polar orthorhombic Hf0.5Zr0.5O2 (space group 29) with a cation-site Ce fraction of 6.25% ((001) layer biaxially strained by 0%, one Hf15Zr15Ce2O64 quasirandom cell, no configurational averaging) was studied in r2SCAN+rVV10, where its Bader charge of Ce (average) equals 2.41 e, its Bader charge of Hf (average) equals 2.73 e, its Bader charge of Zr (average) equals 2.69 e and its Bader charge of O (average) equals -1.35 e.

Ce-substituted HfO2 with the tetragonal P42/nmc structure and an Ce cation fraction of 12.5% (in-plane lattice fixed to the polar phase's (111) plane at 0% biaxial strain, most stable orientation of this phase, one Hf28Ce4O64 special quasirandom structure) was studied in r2SCAN+rVV10 (remark: the tetragonal cell is distorted, and is tetragonal only on average), where its Bader charge of Ce (average) equals 2.41 e, its Bader charge of Hf (average) equals 2.73 e and its Bader charge of O (average) equals -1.35 e.

Within r2SCAN+rVV10, tetragonal (P42/nmc) ZrO2 with Ce on 12.5% of the cation sites (clamped to the polar phase's (001) plane at +2% biaxial strain, in its own lowest orientation, one quasi-random Zr28Ce4O64 cell) (remark: the tetragonal cell is distorted, and is tetragonal only on average) is found to have a Bader charge of Ce (average) of 2.41 e, a Bader charge of Zr (average) of 2.68 e and a Bader charge of O (average) of -1.32 e.

Within r2SCAN+rVV10, polar orthorhombic Hf0.5Zr0.5O2 (space group 29) with a cation-site Ce fraction of 12.5% ((111) layer biaxially strained by -2%, one Hf14Zr14Ce4O64 quasirandom cell, no configurational averaging) is found to have a Bader charge of Ce (average) of 2.41 e, a Bader charge of Hf (average) of 2.73 e, a Bader charge of Zr (average) of 2.69 e and a Bader charge of O (average) of -1.33 e.